Simulation summary

[r2SCAN + T-matrix and Boltzmann transport] wurtzite AlN (space group P63mc), Mo on Al's site, charge +1, 2 unpaired electrons, no free-carrier scattering, 1e20 defects/cm³, averaged over directions (remark: this method missed its lab check on dopants that give free carriers; the defect's scattering is probably a little low; leaves out scattering by the defect's spin or reorientation): lattice thermal conductivity κL at room temperature including only the force-constant perturbation of the defect = 211 W m⁻¹ K⁻¹
[r2SCAN + T-matrix and Boltzmann transport] 3C-SiC (space group F-43m), Rh on C's site, charge +1, no free-carrier scattering (remark: this method missed its lab check on dopants that give free carriers; the defect's scattering is probably a little low; may not be converged in the phonon mesh): 300 K lattice thermal conductivity at a defect density of 1E17 cm-3 = 503 W m⁻¹ K⁻¹, phonon heat conductivity for 1 × 10¹⁸ defects per cubic centimetre at room temperature = 487 W m⁻¹ K⁻¹, phonon thermal conductivity at room temperature and a defect density of 1 × 10¹⁹ cm⁻³ = 409 W m⁻¹ K⁻¹, kph (300 K, defect conc. 1e20 cm⁻³) = 205 W m⁻¹ K⁻¹
[r2SCAN + T-matrix and Boltzmann transport] cubic BAs (space group F-43m, No. 216), Na_i, defect charge +1, concentration 1e20 cm⁻³, carrier-phonon scattering not included (remark: this method missed its lab check on dopants that give free carriers): LTC at room temperature with a 20 nm boundary MFP = 17.6 W m⁻¹ K⁻¹, LTC at room temperature with a 100 nm boundary MFP = 45.4 W m⁻¹ K⁻¹, LTC at room temperature with a 1000 nm boundary MFP = 97.9 W m⁻¹ K⁻¹
[r2SCAN + T-matrix and Boltzmann transport] C (space group Fd-3m, No. 227), Al_i, defects of charge -1, ignoring scattering from mobile carriers (remark: this method missed its lab check on dopants that give free carriers; rough, as it's largely extrapolated to long waves): lattice thermal conductivity at room temperature for a defect concentration of 1 × 10²¹ cm⁻³ = 182 W m⁻¹ K⁻¹
[r2SCAN + T-matrix and Boltzmann transport] α-Al2O3 (space group R-3c, No. 167), Na_i, defect charge +1, concentration 1e20 cm⁻³, carrier-phonon scattering not included (remark: this method missed its lab check on dopants that give free carriers; the defect's scattering is probably a little low): κL (⊥ c, 300 K) = 33.8 W m⁻¹ K⁻¹, c-axis lattice thermal conductivity κL at room temperature = 35.0 W m⁻¹ K⁻¹